Computed values

We ran r2SCAN on fcc Cu Σ11 (332)[1-10] symmetric tilt grain boundary containing H solute (preferred interstitial site, areal solute density 1/1.20 nm⁻²) (remark: this method missed its lab check) and found that its segregation energy relative to an interstitial site in bulk Cu (negative = favorable segregation) is -0.18 eV. We ran ωB97X-D3(BJ) on the transition state of the gas-phase reaction Ru(C2H5)Cp(CO)2 + SiF(OH)(OSiH3)2 → Ru(OSiF(OSiH3)2)Cp(CO)2 + C2H6 (singlet path, step 1 of 2; second reactant: a molecular model of a silanol beside a fluoride; surface modeled: silica) and found that its interatomic distance R(Ru-C) for the bond cleaved during the reaction is 2.36 Å, its MBO of the Ru–C bond that breaks in the reaction is 0.52, its interatomic distance R(H-O) for the bond cleaved during the reaction is 1.49 Å, its MBO of the H–O bond that breaks in the reaction is 0.20, its r_Ru–O (bond formed during the reaction) is 3.03 Å and its Mayer bond order of the new Ru–O bond made by the reaction is 0.03. We ran harmonic transition-state theory on r2SCAN+rVV10//rev-vdW-DF2 on the reaction Ir(Me-amd)(CO)2* → Ir(Me-amd)(CO)* + CO* on Ir(111) precovered with 5.0 C2H5 per nm² (1.61 nm² cell, Me-amd: N,N'-dimethylacetamidinate) (remark: the same calculation in rev-vdW-DF2 missed its lab check on clean surfaces' barriers; may be too fast, as any rise to the separated fragments isn't counted) and found that its log10 of the forward rate coefficient in s⁻¹ at 200 °C is 10.1, its log10 of the forward rate coefficient in s⁻¹ at 300 °C is 10.7, its log10 of the forward rate coefficient in s⁻¹ at 400 °C is 11.1 and its log10 of the unblocked reaction probability per gas-surface encounter at 300 °C (no blocking by the layer) is 0.0. When the reaction Hf(HBr)(NH2)Br3* → Hf(NH2)Br3* + HBr* on Hf/N-terminated HfN(100) is calculated with r2SCAN+rVV10//rev-vdW-DF2 (remark: the same calculation in rev-vdW-DF2 missed its lab check; freeing the products takes more than this barrier; a reactant or product has no intact minimum), the energy barrier for the surface reaction from the adsorbed initial state is 0.23 eV.